ferroelectric orthorhombic hafnium oxide, C substitutional on O (C_{O}), 4-coordinate O site, mean O–Hf bond length 2.18 Å, spin-only moments 1 μB (charge +5) and 0 μB (charge +4) | HISS (remark: it has rearranged away from the named sites; one charge is never the lowest (negative U); an unsure charge correction; a lower structure may be missing; such barriers missed their lab check, and real ones can be far lower) | electron capture barrier E_b (classical, CCD, initial charge state q = +5): 1.87 eV | Marcus barrier height for electron trapping at the defect with charge +5: 1.33 eV | classical activation energy for hole capture at charge +4, from the CC diagram: 0.04 eV | Marcus barrier for hole capture in charge state +4: 0.02 eV
aqueous cleavage of the Si-As bond of SiH2(OH)-AsH2 (a cluster model of arsenic-doped silicon) by F⁻ with NH4⁺, 3 extra explicit H2O, [preassociated etchant] = 1 M, associative mechanism | r2SCAN-D4/SMD//B3LYP-D4 (remark: this method missed its lab check; the change with temperature is unreliable) | log10 of the reaction rate per bond in 1/s from the Eyring equation at 80 °C with the preassociated etchant complex at 1 M: 5.7
(0001) surface of β-Si3N4 bearing 6.0 NH2 and 6.0 NH per square nanometer, band of the antisymmetric Si-N stretch of NH bonded to two Si (one mode per cell) at the reacting site before the step N-H* + HfCl4 → N-HfCl3* + HCl, supercell cross-section 1.5 nm² | PBEsol (remark: such values missed their lab check in r2SCAN+rVV10; less sure, as it couples to atoms that were held) | vibrational frequency in the harmonic approximation: 933 1/cm
Zn2SnO4 (P4122) containing 7.7×10²⁰ cm⁻³ substitutional W on Zn sites (3.12% site fraction), dopants: neutral and periodic, site neighbors: 6 O, lattice: undoped r2SCAN, site symmetry: 2, SOC: off | TASK on r2SCAN geometries (remark: not checked against measurements) | electron Fermi energy (E_F − E_c) with the donors replaced by host atoms and their electrons compensated by jellium: 0.893 eV
amorphous In-Ga-Zn-O (In:Ga:Zn = 1:3:6), O atom (bonded to 3 In and 1 Zn; 3.81 Å from the defect) at an O vacancy (charge +2; the missing O was bonded to 1 Ga and 3 Zn; nearest metals Zn at 2.0 Å, Zn at 2.1 Å, Zn at 2.1 Å, Ga at 2.5 Å and Zn at 3.2 Å) | r²SCAN (remark: such values missed their lab check; a learned potential made the glass) | ¹⁷O NMR quadrupolar coupling parameter C_Q: 3.53 MHz | EFG asymmetry parameter η: 0.45
dissociation of adsorbed CH3CH2OH into adsorbed CH2CH2OH and H on CH3-precovered Ru(0001) (5.9 CH3 per nm²), cell cross-section 1.02 nm^2 | harmonic transition-state theory on RPBE//rev-vdW-DF2 (remark: the reactant is unbound in this method, so this means little) | log₁₀ of the forward rate constant k_f (s⁻¹) at 200 °C: 0.1 | log₁₀ of the forward rate constant k_f (s⁻¹) at 300 °C: 2.1 | log₁₀ of the forward rate constant k_f (s⁻¹) at 400 °C: 3.6
cubic MgO (magnesium oxide) [Fm-3m], Ti–Al complex (Ti_{Mg}–Al_{Mg}), charge +1, spin 1, about C2v symmetry, nucleus: O with 1 Al at 1.96 Å and 5 Mg at 2.10 to 2.25 Å, 4.59 Å from the atom with the most spin, mean of 2 alike | r2SCAN on HSE06 geometries (remark: in a test radical the isotropic part was over 25% off the all-electron value) | ¹⁷O isotropic hyperfine coupling constant: -0.71 MHz | uniaxial hyperfine constant b of the oxygen-17 nucleus (A∥ = a + 2b): -0.14 MHz
tetragonal GeSi3 [P-4m2], Nb substitutional on Si (Nb_{Si}), ordered alloy, Wyckoff 2g, site coordination 2 Si + 2 Ge, d_avg = 2.38 Å | r²SCAN | niobium displacement from the lattice site in the 0 charge state: 0.01 angstrom
α-gallium nitride, Bi substitutional on Ga (Bi_{Ga}), neutral charge state | r2SCAN + T-matrix (remark: not checked against measurements) | lowest resonance frequency of phonon scattering from scattering phase shifts, sharp and broad resonances alike: 2.1 THz
SiH3CH3* splitting into CH3* and SiH3* on the (112) facet of tetragonal WSi2, Si-terminated, with 18.5 W per nm² preadsorbed, cell cross-section 1.24 nm^2 | optB88-vdW//rev-vdW-DF2 (remark: the same calculation in rev-vdW-DF2 missed its lab check on clean surfaces' barriers; an adsorbed state may be short-lived; it may split as it lands; the layer is metastable; only an estimate, as no saddle converged; further bonds break past the saddle) | E_a from the adsorbed reactant: 0.10 eV
GaAlAs2:Si (P-4m2, 12.5% of Al sites, [Si] = 1.4×10²¹ cm⁻³), atomically ordered alloy, neutral dopants on a regular lattice, r2SCAN cell of the dopant-free crystal, SOC off | HSE06 on r2SCAN geometries (remark: this method missed its lab check) | calculated doping-induced change in the separation of the host-like conduction and valence band edges: -0.025 eV
the gas-phase dissociative ionization e⁻ + GeMe(NMe2) → GeMe + NMe2⁺ (rearranged) + 2 e⁻ | PBE0-D3(BJ)//ωB97X-D3(BJ) (remark: not checked against measurements) | thermochemical threshold at 0 K: 9.07 eV